compound	case	theory	remark	Hf 4f7/2 core ionization energy (relative to the vacuum level of the surface with no adsorbate, calibrated using one experimental peak) [eV]
fluorinated monoclinic HfO2(001) surface with 7.6 bridging F atoms per nm²	surface Hf atom (bonded to 4 O and 2 F, and to Cl of the adsorbate; 0.9 Å below the adsorbate-free surface's top heavy atom) beside reacted SiMe3Cl (split into C3H9Si (on O) and Cl (on Hf)), coverage 0.95 per nm²	HSE06 ΔSCF on r2SCAN+rVV10 geometries	its lab check passed, but had no case like this; one of several forms of this termination; the surface is metastable, as it has a lower form; its calibration, in a metal, may not carry over; other products may be lower; less sure for a transition metal in a compound	23.12